SCAN predicts that Pb3GeO8 in P2 (remark: doubtful: it includes the strain energy of another functional's geometry) has an energy of mixing from PbO2 and GeO2 in the Pbcn structure of 42.24 meV/atom.